Simulation summary

According to r2SCAN meta-GGA, B incorporated on the C sublattice adjacent to S incorporated on the C sublattice (B_{C}–S_{C}) in 4H-CSi in P63mc (4H polytype, charge 0, C1 but nearly Cs symmetry) has a mean B–Si distance (defect B to 4 Si neighbours) of 1.901 Å and a total spin magnetic moment of 1 μ_B.